{"compound": "h-MgO", "space_group": "P63/mmc", "method": "MACE-MPA-0 (machine-learned potential)", "E − E_rocksalt [meV atom⁻¹]": 42.71}
{"compound": "GeS", "space_group": "Ibam", "method": "optB88-vdW", "remark": "doubtful: it includes the strain energy of another functional's geometry", "E − E_rocksalt [meV atom⁻¹]": 68.59}
{"compound": "germanium telluride", "space_group": "F-43m, #216", "method": "PBE0", "remark": "doubtful: it includes the strain energy of another functional's geometry", "E − E_rocksalt [meV atom⁻¹]": 276.9}
{"compound": "NaCl-type silver chloride", "system": "relaxed from P21/m", "method": "PET-OMAD-S+D3(BJ) (machine-learned potential)", "E − E_rocksalt [meV atom⁻¹]": -0.26}
{"compound": "zinc-blende NbN", "space_group": "F-43m", "method": "r²SCAN", "remark": "doubtful: it includes the strain energy of another functional's geometry", "E − E_rocksalt [meV atom⁻¹]": 221.2}